Compound  Symmetry  Case  Method  Remark  Result
Sn3As8  I2_13  -  HSE06 hybrid DFT  -  calculated electronic band gap 2.29 eV
InAuTi2  I4/mmm  -  DFT (PBEsol)  -  ρ 9.80 g/cm3; energy relative to competing phases 22 meV atom⁻¹; density of states at the Fermi energy 1.25 per eV per atom
CrRuP  Pnma  (111) surface  r2SCAN meta-GGA  -  specific surface energy 2.15 J/m²
MgScCCl(10-10) slab  P6_3mc  -  r2SCAN meta-GGA  -  specific surface energy 0.98 J/m²
Ag3GaSiO5  P-4  -  r2SCAN meta-GGA  -  ρ 6.21 g/cm3; energy relative to competing phases 63 meV atom⁻¹; cohesion energy 4.49 eV per atom
HgCu2SiTe2S2(1 1 0) slab  C2  -  r2SCAN meta-GGA  may be polar  specific surface energy 0.40 J/m²
Ir3La5Ba  C2/m  -  r2SCAN meta-GGA  -  volume 35.7 Å³/atom
orthorhombic LaTiO3  Pnma  -  r2SCAN meta-GGA  -  modulus of rigidity (G) 73 GPa; Young's modulus (Y) 191 GPa
GeSb2Po2Te2  R-3m  -  r²SCAN+D4  -  bulk modulus B0 31 GPa
Sc2Te2S  P-1  -  r²SCAN+rVV10  -  volume 26.5 Å³/atom
Be6Mo2C5  R-3m  -  r2SCAN meta-GGA  -  formation energy per atom -0.25 eV per atom
InAgSb2  P4_2/mmc  -  r2SCAN meta-GGA  -  ρ 5.49 g/cm3; energy relative to competing phases 304 meV atom⁻¹; cohesion energy 2.41 eV per atom; density of states at the Fermi energy 0.38 per eV per atom
NiCaLi2O3  R3m  -  HSE06 hybrid DFT  -  calculated electronic band gap 5.03 eV
Sc2CaO4  Fd-3m  -  AFQMC on cohesion (with the RPA's size correction)  -  atomisation energy per atom calculated with AFQMC 6.65 eV per atom; ratio of the correlation contribution to the total cohesive energy 30 %
HfAg2SiO5  I4/mmm  -  r2SCAN meta-GGA  -  formation energy per atom -2.06 eV per atom
InCuHf  F-43m  -  DFT (PBEsol)  -  bulk modulus B0 118 GPa
BaC2O4·H2O  C2/m  -  HSE06 hybrid DFT  -  calculated electronic band gap 4.83 eV
LiAl2Cr3O12C2  R-3  -  r2SCAN meta-GGA  -  ρ 3.83 g/cm3; cohesion energy 5.70 eV per atom
Sr2ZnO2(SeO4)  I4/mcm  -  r2SCAN meta-GGA  -  volume 14.0 Å³/atom
PtCo2W  I-4m2  -  LDA, by the generalised Bloch theorem  -  spin-spiral stabilisation energy relative to the most stable collinear order (generalised Bloch theorem) 0.0 meV per magnetic atom
Ta5ZrC2  P-6m2  -  r2SCAN meta-GGA  -  magnetic moment 0.00 μB per atom
Cr3La  I4/mmm  -  r2SCAN meta-GGA  -  ρ 6.60 g/cm3; energy relative to competing phases 222 meV atom⁻¹; cohesion energy 3.38 eV per atom; density of states at the Fermi energy 0.47 per eV per atom
ZnSrSb3  Pbcm  -  r2SCAN meta-GGA  -  ρ 6.05 g/cm3; energy relative to competing phases 154 meV atom⁻¹; cohesion energy 2.58 eV per atom; density of states at the Fermi energy 0.50 per eV per atom
IrScSbTe5  P2_1/m  -  r²SCAN+rVV10  -  ρ 7.22 g/cm3; energy relative to competing phases 50 meV atom⁻¹; cohesion energy 3.97 eV per atom; density of states at the Fermi energy 0.25 per eV per atom